With DFT (PBEsol), we obtain for orthorhombic In₇P₅As₂ (Imm2, orthorhombic) (Imm2 order with 48% unlike pairs) a total energy minus that of the Imm2 configuration in which 29% of pairs are unlike of -0.378 meV/atom.